In2S3 monolayer in the α-In2Se3 structural family, biaxially strained by +4%, initialized in a polar state and then relaxed, six-coordinate metal layer above the four-coordinate one | HSE06 on r2SCAN+rVV10 geometries (remark: not checked against measurements) | theoretical energy band gap 1.80 eV
reaction 3 Mo(CO)6(g) + 2 SiH2I2(g) → Mo3Si(s) + SiI4(g) + 18 CO(g) + 2 H2(g) | CCSD(T) with measured sublimation enthalpies and rev-vdW-DF2's formation energy of the solid | 298 K reaction enthalpy 6.22 eV
rutile tin dioxide, tungsten substitutional on tin (WSn), +2 charge state, 1 × 10²⁰ defects per cm³, excluding phonon scattering by free carriers | r2SCAN + T-matrix and Boltzmann transport (remark: this method missed its lab check on dopants that give free carriers; the change in the bonds probably reaches beyond the atoms calculated) | average defect scattering rate of 1.5 THz phonons from mass contrast alone 0.31 ns⁻¹ | average defect scattering rate of 2 THz phonons from mass contrast alone 1.4 ns⁻¹ | average defect scattering rate of 3 THz phonons from mass contrast alone 20 ns⁻¹ | average defect scattering rate of 4 THz phonons from mass contrast alone 18 ns⁻¹ | average defect scattering rate of 6 THz phonons from mass contrast alone 14 ns⁻¹ | average defect scattering rate of 8 THz phonons from mass contrast alone 11 ns⁻¹
gaseous GaH(OH2)⁺, doublet, cation of: aquahydridogallium | ωB97X-D3(BJ) | Hirshfeld charge on Ga 0.68 e | Hirshfeld atomic charge of the terminal H on the Ga centre -0.02 e | Hirshfeld charge on the aqua ligand 0.34 e | Hirshfeld ρ_s(Ga) 0.74 | Hirshfeld spin density on the terminal H of the central Ga atom 0.22 | Hirshfeld spin population on the aqua ligand 0.05
c-silicon, substitutional aluminum next to substitutional platinum (AlSi–PtSi), charge 0, spin 1/2, about C1 symmetry, nucleus: Si with 3 Si at 2.34 to 2.36 Å and 1 Pt at 2.35 Å, with the most spin | DD-PBE0 on HSE06 geometries | atomic spin population (Voronoi partitioning) 0.182 electrons
electron-induced heterolytic cleavage CH2=CHCN → CH2CCN⁺ + H⁻ in the gas phase, parent molecule: acrylonitrile | r2SCAN-D4//ωB97X-D3(BJ) (remark: not checked against measurements) | thermodynamic threshold energy at 0 K 12.83 eV
melt-quenched amorphous InGaZnO4 (quench rate 3 K/ps), Ga atom (bonded to 4 O; 2.78 Å from the defect) at an O vacancy holding one H (charge -1; as H on metal; the missing O was bonded to 1 In, 1 Ga and 1 Zn; nearest metals In at 1.7 Å, Ga at 1.8 Å, Zn at 2.1 Å, Zn at 2.8 Å and Ga at 3.1 Å) | LAK on r2SCAN geometries (remark: such values missed their lab check; a learned potential made the glass; metals trap two of the electrons, and in HSE06 such forms are almost never as stable as charge +1) | ⁷¹Ga quadrupolar coupling constant C_Q 31.8 MHz
the gas-phase ion-pair formation e⁻ + SiH2(iPr) → SiH(iPr)⁺ + H⁻ + e⁻ | CCSD(T)//ωB97X-D3(BJ) (remark: not checked against measurements) | thermodynamic threshold energy at 0 K 10.13 eV